Task: estimate the transition-state theory on HSE06-D3(BJ)//r2SCAN+rVV10 result for the reaction O-H* + SiMeCl3 → O-SiMeCl2* + HCl (first ligand exchange) on α-cristobalite SiO2(101) with 4.9 single silanols per nm² (1.63 nm² cell) (remark: r2SCAN+rVV10 missed its lab check on barriers).
Answer: log10 reaction rate (s⁻¹ per free site, from the gas, 1 Torr, 100 °C) -4.6, log10 reaction rate (s⁻¹ per free site, from the gas, 1 Torr, 200 °C) -3.6, log10 reaction rate (s⁻¹ per free site, from the gas, 1 Torr, 300 °C) -2.9, log10 reaction rate (s⁻¹ per free site, from the gas, 1 Torr, 400 °C) -2.4, log_10 k(100 °C) for barrier crossing by the adsorbed reactant (k in s⁻¹) -0.4 and log_10 k(200 °C) for barrier crossing by the adsorbed reactant (k in s⁻¹) 2.1

Q: What does transition-state theory on HSE06-D3(BJ)//r2SCAN+rVV10 give for the reaction SiH3CH3(g) → SiH2CH3* + H* (dissociative adsorption) at two top atoms that surface each other across a trough (bare Si and bare Si) on otherwise H-covered Si(110) (1.25 nm² cell) (remark: r2SCAN+rVV10 missed its lab check on barriers)?
A: The base-10 logarithm of the per-site rate (s⁻¹, per free site) of barrier crossing from the gas at 1 Torr and 400 °C is 3.7, the base-10 logarithm of the per-site rate (s⁻¹, per free site) of barrier crossing from the gas at 1 Torr and 600 °C is 3.3, the base-10 logarithm of the per-site rate (s⁻¹, per free site) of barrier crossing from the gas at 1 Torr and 800 °C is 3.1, the base-10 logarithm of the per-site rate (s⁻¹, per free site) of barrier crossing from the gas at 1 Torr and 1000 °C is 3.0, the base-10 logarithm of the rate constant (s⁻¹) at 400 °C, with the adsorbed state as the initial state is 12.0 and the base-10 logarithm of the rate constant (s⁻¹) at 600 °C, with the adsorbed state as the initial state is 12.1.